## breaking of the Si-N bond by F⁻(aq) in silicon nitride modeled as the cluster Si(NH$_{2}$)$_{3}$-NHSiH$_{3}$, associative attack at 1 molar etchant, with 3 more water molecules included explicitly
ωB97M-V/C-PCM//B3LYP-D4 results
remark: this method missed its lab check; the change with temperature is unreliable; ωB97M-V's Si-N barriers are far below those from measured etch rates
base-10 logarithm of the per-bond Eyring rate in s⁻¹ at 80 °C and an etchant concentration of 1 mol L⁻¹: -2.8

## aqueous cleavage of the Si-O bond of Si(OSiH3)2(SiH3)-OSiH3 (a cluster model of silicon's native oxide) by acid hydrolysis with H3O⁺, associative attack at 1 molar etchant, with 3 more water molecules included explicitly
LC-ωPBE-D3(BJ)/SMD//B3LYP-D4 results
remark: this method missed its lab check; the change with temperature is unreliable; probably too high, as the hydronium must stay beside the bond
base-10 logarithm of the per-bond Eyring rate in s⁻¹ at 80 °C and an etchant concentration of 1 mol L⁻¹: -3.1
base-10 logarithm of the per-bond Eyring rate in s⁻¹ at 160 °C and an etchant concentration of 1 mol L⁻¹: -2.0

## aqueous cleavage of the Si-Si bond of Si(SiH3)(CH3)(OH)-SiH3 (a cluster model of silicon with carbon) by HF, associative attack at 1 molar etchant, with 3 more water molecules included explicitly
r2SCAN-D4/SMD//B3LYP-D4 results
remark: this method missed its lab check; the change with temperature is unreliable
base-10 logarithm of the per-bond Eyring rate in s⁻¹ at 80 °C and an etchant concentration of 1 mol L⁻¹: -1.4

## Al–N bond-breaking reaction in the etching of AlN by aqueous HF$_{2}$⁻ with NH$_{4}$⁺, modeled by the Al(OH)$_{2}$(H$_{2}$O)-NHAl(OH)$_{2}$(H$_{2}$O) cluster, extra explicit H2O: 3, etchant: 1 mol/L, preassociated, pathway: metal binds incoming ligand first
ωB97M-V/C-PCM//B3LYP-D4 results
remark: this method missed its lab check; the change with temperature is unreliable; the metal has fewer neighbors than in many solids, so may react far more easily than its film; the metal may hold too few waters; ωB97M-V's barriers on metals are below measured ones; forms with a further bridge, which can be much lower, were left out
log10 of the per-bond transition state theory rate in s⁻¹ at 80 °C with 1 M preformed etchant complex: 7.5

## the aqueous cleavage of the Si-Si bond of SiH3-SiH3 (a cluster model of silicon) by water (helped by HF), 3 further explicit waters, etchant at 1 mol/L, direct path with no adduct
LC-ωPBE-D3(BJ)/SMD//B3LYP-D4 results
remark: this method missed its lab check; the change with temperature is unreliable
base-10 logarithm of the per-bond Eyring rate in s⁻¹ at 80 °C and an etchant concentration of 1 mol L⁻¹: -10.7

## aqueous-phase H$_{2}$O$_{2}$ oxidation of the Si-H bond in Si(OH)$_{3}$-H, stepwise oxidative pathway, 1 M etchant, 3 added explicit waters
PBE0-D3(BJ)/SMD//B3LYP-D4 results
remark: this method missed its lab check; the change with temperature is unreliable
base-10 logarithm of the per-bond Eyring rate in s⁻¹ at 80 °C and an etchant concentration of 1 mol L⁻¹: -4.3

## aqueous cleavage of the Si-H bond of Si(OSiH3)2(SiH3)-H (a cluster model of silicon's native oxide) by F⁻, associative attack at 1 molar etchant, with 3 more water molecules included explicitly
r2SCAN-D4/SMD//B3LYP-D4 results
remark: this method missed its lab check; the change with temperature is unreliable
base-10 logarithm of the per-bond Eyring rate in s⁻¹ at 80 °C and an etchant concentration of 1 mol L⁻¹: 3.4

## the aqueous cleavage of the Zn-O bond of Zn(OH)(H2O)2-OGa(OH)2(H2O) (a cluster model of an oxide of In, Ga, Zn or Sn, such as IGZO or ITO) by OH⁻, 3 further explicit waters, etchant at 1 mol/L, hydrolysis
PBE0-D3(BJ)/SMD//B3LYP-D4 results
remark: this method missed its lab check; the change with temperature is unreliable; the metal has fewer neighbors than in many solids, so may react far more easily than its film; the metal may hold too few waters; ωB97M-V's barriers on metals are below measured ones; forms with a further bridge, which can be much lower, were left out
base-10 logarithm of the per-bond Eyring rate in s⁻¹ at 80 °C and an etchant concentration of 1 mol L⁻¹: 8.3

## cleavage of the Hf–O bond of the hafnium silicate cluster model Hf(OH)$_{3}$-OSi(OH)$_{3}$ by OH⁻ in water, with 3 extra water molecules treated explicitly, 1 mol L⁻¹ etchant, via hydrolysis
r2SCAN-D4/SMD//B3LYP-D4 results
remark: this method missed its lab check; the change with temperature is unreliable; the metal has fewer neighbors than in many solids, so may react far more easily than its film; the metal may hold too few waters; ωB97M-V's barriers on metals are below measured ones; forms with a further bridge, which can be much lower, were left out
base-10 logarithm of the per-bond Eyring rate in s⁻¹ at 80 °C and an etchant concentration of 1 mol L⁻¹: 5.7

## aqueous cleavage of the Si-H bond of Si(OSiH3)(SiH3)2-H (a cluster model of silicon's native oxide) by water, associative pathway in pure water, 3 extra explicit H2O
ωB97M-V/C-PCM//B3LYP-D4 results
remark: this method missed its lab check; the change with temperature is unreliable
log10 of the per-bond transition state theory rate in s⁻¹ at 80 °C in pure H2O: -3.8
log10 of the per-bond transition state theory rate in s⁻¹ at 160 °C in pure H2O: -2.4

## cleavage of the Ge–O bond by aqueous HF$_{2}$⁻ in the Ge(OH)$_{3}$-OGeH$_{3}$ cluster model of GeO$_{2}$, associative attack at 1 molar etchant, with 3 more water molecules included explicitly
LC-ωPBE-D3(BJ)/SMD//B3LYP-D4 results
remark: this method missed its lab check; the change with temperature is unreliable
base-10 logarithm of the per-bond Eyring rate in s⁻¹ at 80 °C and an etchant concentration of 1 mol L⁻¹: 4.2

## the aqueous cleavage of the Sn-O bond of Sn(OH)3-OSn(OH)3 (a cluster model of SnO2) by NH3, 3 further explicit waters, etchant at 1 mol/L, a path on which the metal first binds the new group
r2SCAN-D4/SMD//B3LYP-D4 results
remark: this method missed its lab check; the change with temperature is unreliable; the metal has fewer neighbors than in many solids, so may react far more easily than its film; the metal may hold too few waters; ωB97M-V's barriers on metals are below measured ones; forms with a further bridge, which can be much lower, were left out
base-10 logarithm of the per-bond Eyring rate in s⁻¹ at 80 °C and an etchant concentration of 1 mol L⁻¹: 4.1

## combined attack of HF and H$_{3}$O⁺ in water that cleaves the Hf–N bond of the oxidized hafnium nitride surface model Hf(OH)$_{3}$-NH$_{2}$, extra explicit H2O: 3, etchant: 1 mol/L, preassociated, pathway: metal binds incoming ligand first
ωB97M-V/C-PCM//B3LYP-D4 results
remark: this method missed its lab check; the change with temperature is unreliable; the metal has fewer neighbors than in many solids, so may react far more easily than its film; the metal may hold too few waters; ωB97M-V's barriers on metals are below measured ones
log10 of the per-bond transition state theory rate in s⁻¹ at 80 °C with 1 M preformed etchant complex: 1.4

## Si-H scission by HF (aq., SiH$_{2}$(SiH$_{3}$)-H cluster for Si), extra explicit H2O: 3, etchant: 1 mol/L, pathway: direct, no adduct
ωB97M-V/C-PCM//B3LYP-D4 results
remark: this method missed its lab check; the change with temperature is unreliable
base-10 logarithm of the per-bond Eyring rate in s⁻¹ at 80 °C and an etchant concentration of 1 mol L⁻¹: -2.7

## the aqueous cleavage of the Hf-O bond of Hf(OH)3-OHf(OH)3 (a cluster model of HfO2) by HF2⁻, 3 further explicit waters, etchant at 1 mol/L, a path on which the metal first binds the new group
LC-ωPBE-D3(BJ)/SMD//B3LYP-D4 results
remark: this method missed its lab check; the change with temperature is unreliable; the metal has fewer neighbors than in many solids, so may react far more easily than its film; the metal may hold too few waters; ωB97M-V's barriers on metals are below measured ones; forms with a further bridge, which can be much lower, were left out
base-10 logarithm of the per-bond Eyring rate in s⁻¹ at 80 °C and an etchant concentration of 1 mol L⁻¹: 5.7

## the aqueous cleavage of the Si-Si bond of Si(OH)2-Si on an edge of a ten-atom cage cut from silicon and capped with H, as on a (100) face (a cluster model of silicon) by water, 3 further explicit waters, in pure water, direct path with no adduct
ωB97M-V/C-PCM//B3LYP-D4 results
remark: this method missed its lab check; the change with temperature is unreliable
log10 of the per-bond transition state theory rate in s⁻¹ at 80 °C in pure H2O: 0.3
log10 of the per-bond transition state theory rate in s⁻¹ at 160 °C in pure H2O: 1.0

## aqueous cleavage of the Si-Si bond of Si(SiH3)(PH2)(OH)-SiH3 (a cluster model of silicon with phosphorus) by water, associative pathway in pure water, 3 extra explicit H2O
DLPNO-CCSD(T)/CBS//B3LYP-D4 plus ωB97M-V/SMD solvation results
remark: this method missed its lab check; the change with temperature is unreliable
log10 of the per-bond transition state theory rate in s⁻¹ at 80 °C in pure H2O: -6.7
log10 of the per-bond transition state theory rate in s⁻¹ at 160 °C in pure H2O: -4.7

## aqueous In-P scission with HF as the etching species (InCl$_{2}$(H$_{2}$O)-PH$_{2}$ cluster for InP), microsolvated by 3 extra waters, 1 mol/L etchant, metal binds the entering ligand first
LC-ωPBE-D3(BJ)/SMD//B3LYP-D4 results
remark: this method missed its lab check; the change with temperature is unreliable; the metal has fewer neighbors than in many solids, so may react far more easily than its film; the metal may hold too few waters; ωB97M-V's barriers on metals are below measured ones
base-10 logarithm of the per-bond Eyring rate in s⁻¹ at 80 °C and an etchant concentration of 1 mol L⁻¹: 4.0

## Si–Si bond cleavage by water in the presence of aqueous F⁻ in the Si model cluster Si(OH)$_{3}$-SiH$_{3}$, associative attack at 1 molar etchant, with 3 more water molecules included explicitly
DLPNO-CCSD(T)/CBS//B3LYP-D4 plus ωB97M-V/SMD solvation results
remark: this method missed its lab check; the change with temperature is unreliable
base-10 logarithm of the per-bond Eyring rate in s⁻¹ at 80 °C and an etchant concentration of 1 mol L⁻¹: -0.9

## aqueous cleavage of the B-N bond of B(OH)2-NHB(NH2)2 (a cluster model of boron nitride) by water, associative pathway in pure water, 3 extra explicit H2O
PBE0-D3(BJ)/SMD//B3LYP-D4 results
remark: this method missed its lab check; the change with temperature is unreliable
log10 of the per-bond transition state theory rate in s⁻¹ at 80 °C in pure H2O: -0.2
log10 of the per-bond transition state theory rate in s⁻¹ at 160 °C in pure H2O: 0.4

## aqueous oxidation of the Si-H bond of Si(OSiH3)3-H (a cluster model of silicon's native oxide) by H2O2, stepwise oxidative pathway, 1 M etchant, 3 added explicit waters
DLPNO-CCSD(T)/CBS//B3LYP-D4 plus ωB97M-V/SMD solvation results
remark: this method missed its lab check; the change with temperature is unreliable
base-10 logarithm of the per-bond Eyring rate in s⁻¹ at 80 °C and an etchant concentration of 1 mol L⁻¹: -7.6

## aqueous cleavage of the Si-O bond of SiF3-OB(OH)3⁻ (a cluster model of borosilicate glass) by water (helped by H3PO4), associative attack at 1 molar etchant, with 3 more water molecules included explicitly
PBE0-D3(BJ)/SMD//B3LYP-D4 results
remark: this method missed its lab check; the change with temperature is unreliable
base-10 logarithm of the per-bond Eyring rate in s⁻¹ at 80 °C and an etchant concentration of 1 mol L⁻¹: 7.2
base-10 logarithm of the per-bond Eyring rate in s⁻¹ at 160 °C and an etchant concentration of 1 mol L⁻¹: 6.1

## F⁻-assisted reaction Ge(SiH$_{3}$)(OH)$_{2}$-SiH$_{3}$ + H2O (aq, Ge-Si cleavage, SiGe cluster model), associative attack at 1 molar etchant, with 3 more water molecules included explicitly
LC-ωPBE-D3(BJ)/SMD//B3LYP-D4 results
remark: this method missed its lab check; the change with temperature is unreliable; ωB97M-V's barriers for Ge and SiGe are far above those from measured etch rates
base-10 logarithm of the per-bond Eyring rate in s⁻¹ at 80 °C and an etchant concentration of 1 mol L⁻¹: -10.9

## aqueous cleavage of the Si-O bond of Si(OH)2-O in the ring Si(OH)2O(SiH2O)2 (a cluster model of strained SiO2) by acid hydrolysis with H3O⁺, associative attack at 1 molar etchant, with 3 more water molecules included explicitly
LC-ωPBE-D3(BJ)/SMD//B3LYP-D4 results
remark: this method missed its lab check; the change with temperature is unreliable; probably too high, as the hydronium must stay beside the bond
base-10 logarithm of the per-bond Eyring rate in s⁻¹ at 80 °C and an etchant concentration of 1 mol L⁻¹: -2.9
base-10 logarithm of the per-bond Eyring rate in s⁻¹ at 160 °C and an etchant concentration of 1 mol L⁻¹: -1.8

## aqueous reaction of NH$_{3}$ with Si(NH$_{2}$)$_{3}$–NHSiH$_{3}$ (a molecular model of silicon nitride) to cleave the Si–N linkage, associative attack at 1 molar etchant, with 3 more water molecules included explicitly
PBE0-D3(BJ)/SMD//B3LYP-D4 results
remark: this method missed its lab check; the change with temperature is unreliable; ωB97M-V's Si-N barriers are far below those from measured etch rates
base-10 logarithm of the per-bond Eyring rate in s⁻¹ at 80 °C and an etchant concentration of 1 mol L⁻¹: -3.5

## aqueous Ga(OH)$_{2}$(H$_{2}$O)-OGa(OH)$_{2}$(H$_{2}$O) + H$_{2}$O$_{2}$ reaction (Ga–O cleaved, etchant O–O bond preserved, Ga$_{2}$O$_{3}$ cluster model), microsolvated by 3 extra waters, 1 mol/L etchant, metal binds the entering ligand first
r2SCAN-D4/SMD//B3LYP-D4 results
remark: this method missed its lab check; the change with temperature is unreliable; the metal has fewer neighbors than in many solids, so may react far more easily than its film; the metal may hold too few waters; ωB97M-V's barriers on metals are below measured ones; forms with a further bridge, which can be much lower, were left out
base-10 logarithm of the per-bond Eyring rate in s⁻¹ at 80 °C and an etchant concentration of 1 mol L⁻¹: 7.7

## rupture of the silicon–carbon bond of the low-k organosilicate model compound SiF$_{3}$-CH$_{3}$ by HF in an aqueous medium, associative attack at 1 molar etchant, with 2 more water molecules included explicitly
r2SCAN-D4/SMD//B3LYP-D4 results
remark: this method missed its lab check; the change with temperature is unreliable
base-10 logarithm of the per-bond Eyring rate in s⁻¹ at 80 °C and an etchant concentration of 1 mol L⁻¹: -6.7

## aqueous cleavage of the Si-H bond of Si(SiH3)3-H (a cluster model of silicon) by water (helped by ethylenediamine), associative attack at 1 molar etchant, with 3 more water molecules included explicitly
ωB97M-V/C-PCM//B3LYP-D4 results
remark: this method missed its lab check; the change with temperature is unreliable
base-10 logarithm of the per-bond Eyring rate in s⁻¹ at 80 °C and an etchant concentration of 1 mol L⁻¹: -2.1

## aqueous cleavage of the In-O bond of In(OH)2(H2O)-OGa(OH)2(H2O) (a cluster model of an oxide of In, Ga, Zn or Sn, such as IGZO or ITO) by H3PO4, microsolvated by 3 extra waters, 1 mol/L etchant, metal binds the entering ligand first
ωB97M-V/C-PCM//B3LYP-D4 results
remark: this method missed its lab check; the change with temperature is unreliable; the metal has fewer neighbors than in many solids, so may react far more easily than its film; the metal may hold too few waters; ωB97M-V's barriers on metals are below measured ones; forms with a further bridge, which can be much lower, were left out
base-10 logarithm of the per-bond Eyring rate in s⁻¹ at 80 °C and an etchant concentration of 1 mol L⁻¹: 5.9
base-10 logarithm of the per-bond Eyring rate in s⁻¹ at 160 °C and an etchant concentration of 1 mol L⁻¹: 7.1

## Si-Cl bond scission by HF in the halogen-etched Si model cluster Si(SiH$_{3}$)$_{3}$-Cl in water, associative attack at 1 molar etchant, with 3 more water molecules included explicitly
LC-ωPBE-D3(BJ)/SMD//B3LYP-D4 results
remark: this method missed its lab check; the change with temperature is unreliable; rough, as its top isn't a saddle; a lower path may exist
base-10 logarithm of the per-bond Eyring rate in s⁻¹ at 80 °C and an etchant concentration of 1 mol L⁻¹: 1.5

## aqueous cleavage of the Si-O bond of Si(CH3)3-OSi(OH)3 (a cluster model of a silylated oxide or low-k film) by H2SO4, 3 extra explicit H2O, [preassociated etchant] = 1 M, direct route, no adduct
PBE0-D3(BJ)/SMD//B3LYP-D4 results
remark: this method missed its lab check; the change with temperature is unreliable
log10 of the per-bond transition state theory rate in s⁻¹ at 80 °C with 1 M preformed etchant complex: -4.3
log10 of the per-bond transition state theory rate in s⁻¹ at 160 °C with 1 M preformed etchant complex: -2.9

## H$_{3}$O⁺-assisted hydrolysis of Hf(OH)$_{2}$F–OHf(OH)$_{3}$ (a cluster mimicking HfO$_{2}$) at the Hf–O bond in water, with 3 extra water molecules treated explicitly, 1 mol L⁻¹ etchant, via hydrolysis
ωB97M-V/C-PCM//B3LYP-D4 results
remark: this method missed its lab check; the change with temperature is unreliable; the metal has fewer neighbors than in many solids, so may react far more easily than its film; the metal may hold too few waters; ωB97M-V's barriers on metals are below measured ones; forms with a further bridge, which can be much lower, were left out
base-10 logarithm of the per-bond Eyring rate in s⁻¹ at 80 °C and an etchant concentration of 1 mol L⁻¹: 2.1
base-10 logarithm of the per-bond Eyring rate in s⁻¹ at 160 °C and an etchant concentration of 1 mol L⁻¹: 3.9